Calculated properties

NbRuIrCu (Pmmm), -1.2% biaxial strain parallel to (001); r2SCAN; distance from Nb to its farthest first-shell neighbor 2.805 angstrom; (001) out-of-plane strain 1.321 %
NiGa3 (P42/mnm); r2SCAN; formation enthalpy -0.17 eV atom⁻¹
BaAu4Bi4 (I4/m); PBEsol; lowest optical-branch frequency at the BZ center (negative for an imaginary mode) 29.01 cm-1
RhCu2 (Cmcm); r²SCAN-L; formation enthalpy 0.07 eV atom⁻¹
AuTlI4 (C2/m), under an applied pressure of 0.5 GPa; LDA; mean atomic volume 35.1 Å^3/atom
CoPt2Al2 (Imm2); PBEsol; formation enthalpy -0.51 eV atom⁻¹
Sb3Ga3P2As4 (P3m1); r2SCAN (remark: doubtful: it relaxed to a cell whose proportions differ from the given one's by over 8%); mean atomic volume 28.3 Å^3/atom
MgZnIn2 (R-3m), on the lattice of AgZnIn2; LDA (remark: doubtful: the k-mesh, or the interpolation on it, may be too coarse); density of states N(E) averaged over approximately EF ± 0.2 eV 0.317 states/eV per atom
YSc2Pd3 (P4/mmm), under an applied pressure of 5 GPa; SCAN; density of states N(E) averaged over approximately EF ± 0.2 eV 0.567 states/eV per atom
VPdTe4 (Cm); optB88-vdW; total magnetic moment per atom 0.16 μ_B/atom
LaMo2SiGeC (P4mm); WC (remark: doubtful: it includes the strain energy of another functional's geometry); formation enthalpy -0.51 eV atom⁻¹
RuO4 (C2/c), under an applied pressure of 1.5 GPa; rev-vdW-DF2; median optical transition energy 4.185 eV
Sc8VCu2 (C2/m); PBEsol; total magnetic moment per atom 0.27 μ_B/atom
PICl6 (P-421m), at 8 GPa; HSE06+D3; absorption edge at α = 10 μm⁻¹ 4.295 eV; R at 589 nm 12.96 %; refractive index at 589 nm 2.125; k (589 nm) 0.000; refractive index at 193 nm 1.748; k (193 nm) 0.839
Th2NAsO (P2/m); MACE-MPA-0+D3(BJ) (machine-learned potential); mean atomic volume 19.5 Å^3/atom
LuTaS4 (P2/c); r2SCAN; formation enthalpy -1.52 eV atom⁻¹